O vacancy with added N near the interface of amorphous HfO2 on monolayer WSe2, in the amorphous HfO2, 2.0 Å away from interface 1 by TASK (remark: one site in one model; shallow levels aren't counted) -> stable charge across the gap of monolayer WSe2 -1 e